Computed values

Mn2PtNi9 [#164] | PBEsol | volume per atom: 11.1 Å3/atom
WTiC2 [Pmm2], neutral C vacancy (next to 4 Ti and 2 W), 32-atom cell, from the pure elements | PET-MAD-S 1.6 (machine-learned potential) | energy of formation: 1.37 eV
NaScBi2O6 [#146], substitutional Te impurity at the Bi site (TeBi) (site 1 of 2), 1/8 substitution | r2SCAN (remark: doubtful) | substitution energy E_sub: -0.45 eV
CsCaI3 [#167], (10-10) surface, 7.5 Å thick layer | HSE06 | surface energy γ: 0.16 J/m²
Ti3Te4 [#12] | PBEsol | volume per atom: 23.0 Å3/atom
InSnSe3, neutral Sn vacancy (VSn) in a sheet, 30-site supercell, all Δμ = 0 relative to the elemental phases | r2SCAN | energy of formation: 1.51 eV
Rb2VF2Br4 [#139], (101) surface, 11.6 Å thick layer | HSE06 (remark: doubtful: the step to a band edge, which was taken from another method's bands, may not hold here) | calculated band gap: 2.22 eV
KCl2F [#123] | HSE06 | volume per atom: 25.4 Å3/atom